harmonic transition-state theory on rev-vdW-DF2 predicts that SiHI₃(a) → SiHI₂(a) + I(a) on the Si-terminated (111) face of TiSi₂, Strukturbericht C54 (remark: this method missed its lab check on barriers) has a log10(k1/s⁻¹), forward step, T = 200 °C of 10.4, a log10(k1/s⁻¹), forward step, T = 300 °C of 10.8, a log10(k1/s⁻¹), forward step, T = 400 °C of 11.0, a log10(k_rev/s⁻¹) at 300 °C, per site at unit coverages of 0.5 and a log10 of the reactive sticking probability at 300 °C of -1.1.

r2SCAN gives an O atom (bonded to 1 Ga and 2 Zn; 3.43 Å from the defect) at an O vacancy holding one H (charge -1; as H on metal; the missing O was bonded to 2 In and 2 Zn; nearest metals In at 1.7 Å, Zn at 1.9 Å, Zn at 2.0 Å, Zn at 2.6 Å and Zn at 3.3 Å) in amorphous multicomponent oxide with In, Ga and Zn cations in a mole ratio of 1:1:2 (remark: such values missed their lab check; a learned potential made the glass; it may ionize in a larger cell; metals trap two of the electrons, and in HSE06 such forms are almost never as stable as charge +1; includes a lasting rearrangement of the glass) a ¹⁷O quadrupolar coupling constant C_Q of 4.17 MHz and a ηQ of 0.57.

a collision-limit estimate on CCSD(T)//PBE0-D3(BJ) predicts that the gas-phase reaction B(CF3)Cl2 → B(CF3)Cl + Cl (remark: not checked against measurements) has a maximum possible log10 k∞ at 200 °C, k∞ in s⁻¹ of -38.3, a maximum possible log10 k∞ at 300 °C, k∞ in s⁻¹ of -28.6 and a maximum possible log10 k∞ at 400 °C, k∞ in s⁻¹ of -21.8.

HSE06 gives an Arᵢ center in carbon in No. 227 (ground-state configuration along the migration path) (remark: the same calculation in r2SCAN missed its lab check) a defect relaxation volume for q = 0 of 17.6 Å^3.

r2SCAN on HSE06 geometries gives As on Hf's site in monoclinic HfO2 in P21/c (charge 0, spin 1/2, about C1 symmetry, nucleus: As with 3 O at 1.79 to 1.81 Å, part of the defect and with the most spin) (remark: this charge is never the stable one; the isotropic part lacks core polarization; in a test radical the isotropic part was over 25% off the all-electron value) a ⁷⁵As isotropic hfcc of 4694 MHz and a ⁷⁵As anisotropic hyperfine constant b (A∥ = a + 2b) of 81.0 MHz.

r2SCAN+rVV10 gives a free-standing β-Ga₂O₃ (001) slab (C2/m phase) with 6 cation layers (indexed on a 12.2 × 3.0 × 5.8 Å cell, 2×1 cell, with 1 × (3 O replaced by 2 N) on each face per 37 Å² cell) (remark: not checked against measurements; the k-mesh can miss a band edge) a depth of the bulk conduction band minimum below the mean vacuum level of the two faces of 5.38 eV.

PBEsol ΔSCF on r2SCAN geometries predicts that a nearest-neighbor V_Zn–Hᵢ pair in IGZO in No. 10 (Ga and Zn ordered in rows, charge -1, atom: O with 1 H at 0.98 Å and 3 In at 2.22 to 2.23 Å, 1.0 Å from the defect) (remark: such values missed their lab check) has an oxygen 1s core-electron binding energy minus its value at the same site in the defect-free lattice of 1.22 eV and an O 1s binding energy minus its site-averaged value in the defect-free lattice of 0.99 eV.

HSE06 gives near-interfacial V_O defect with one H atom added, a-Al₂O₃ on a-SiO₂ (in the amorphous Al₂O₃, 0.6 Å away from interface 1) (remark: one site in one model) a total spin magnetic moment (q = -1) of 0.00 μB, a shortest bond distance from the H atom, to a neighbouring Al, charge state -1 of 1.616 Å and a q_IAO(H), charge state -1 of -0.25 e.